Computed values

compound, space group, theory, remark, energy of mixing from BaS and BaO in the Fm-3m structure [meV/atom]
cubic Ba4SO3, Pm-3m, DFT (LDA), doubtful: the cell and its end members may not have kept one structure, 205.2